First-principles data

When the (101̄1) facet of sudburyite (palladium monoantimonide) is calculated with r2SCAN, the work function φ is 4.7 eV.
We ran r2SCAN on the (101) surface of SrCu3Si2 (C2/m) and found that its work function φ is 3.8 eV.
When a (100)-oriented tetragonal TiZr₄SiSb₂ surface (I4/mcm) is calculated with r2SCAN, the work function φ is 4.0 eV.
We ran r2SCAN on a (122̄)-oriented triclinic Au₂Ag₆Pd₃ surface (P1̄) and found that its work function φ is 4.7 eV.
We ran r2SCAN on the (010) surface of Mg5Ga6 (Cmmm) and found that its work function φ is 4.0 eV.
We ran r2SCAN on the (213) surface of ScRuZn2 (I4/mmm) and found that its work function φ is 3.9 eV.
When a (010)-oriented orthorhombic Ti₄MgN₂ surface (Cmcm) is calculated with r2SCAN, the work function φ is 3.0 eV.
When a (301)-oriented tetragonal MnTa₈ surface (I4/mmm) (no spin) is calculated with r2SCAN, the work function φ is 4.7 eV.
We ran r2SCAN on a (011)-oriented triclinic Ti₅Sr₅O₁₃ surface (P1̄) and found that its work function φ is 2.5 eV.
When the (0001) facet of telluronevskite (Bi₃TeSe₂) (P3̄m1) is calculated with r²SCAN+rVV10, the work function φ is 4.5 eV.
When a (202̄1)-oriented trigonal Ta₃HfC₂ surface (P3̄m1) is calculated with r2SCAN, the work function φ is 4.4 eV.
When a (010)-oriented monoclinic HfY₅N₅ surface (C2/m) is calculated with r2SCAN, the work function φ is 2.1 eV.
When the (110) surface of Hf5ZnSnSb2 (Cmcm) is calculated with r2SCAN, the work function φ is 4.3 eV.
We ran r2SCAN on the (013) surface of Ca2NiPd2 (Immm) (no spin) and found that its work function φ is 3.2 eV.
When a (102)-oriented orthorhombic AuLaLi₂ surface (Pmmn) is calculated with r2SCAN, the work function φ is 3.1 eV.
We ran r2SCAN on the (130) surface of HfCoAl2 (Cmcm) (no spin) and found that its work function φ is 4.2 eV.